Computed values

| Crystal | Symmetry | Method | Calculated E_g [eV] |
|---|---|---|---|
| In4AlP3Sb2 | Imm2 | DFT-HSE06 | 0.70 |